Simulation summary

Calculations on PbMgBa [P4/nmm, no. 129] with HSE06 yield a density of states within about 0.2 eV of the Fermi energy of 0.087 states/eV per atom, a Hill shear modulus of 20.95 GPa, an E$_{VRH}$ of 50.91 GPa, an elastic constant C$_{11}$ of 63.36 GPa, an elastic constant C$_{12}$ of 12.26 GPa and an elastic constant C$_{13}$ of 18.29 GPa.
With N12, we obtain for Nb10Mo [C2/m] (at 6 GPa) a theoretical band gap E$_g$ of 0.00 eV.
Calculations on Pd$_4$Mo [I4/m, no. 87] ((001) in-plane biaxial strain of +3%) with vdW-DF3-opt2 yield a density of states within about 0.2 eV of the Fermi energy of 0.808 states/eV per atom.
Calculations on Zn$_3$HgBeSe$_5$ [C222, no. 21] (ordering with C2 symmetry, 40% of pairs unlike) with HSE06 (remark: doubtful: a label or description may not fit the structure that was computed) yield a theoretical band gap E$_g$ of 2.00 eV.